Simulation summary

crystal, space group, method, average distance between Al and its 6 nearest neighbours [Å]
AlIn3PAs2Sb, Amm2, r²SCAN, 2.707
YSc4Al2N7, Cm, GGA-PBEsol, 2.161
ScInAlN3, "P2_1/m, no. 11", GGA-PBE, 2.135
Zr4MnAl7, "Amm2, no. 38", GGA-PBEsol, 2.645
YAl5N6, "P2/m, no. 10", GGA-PBEsol, 2.085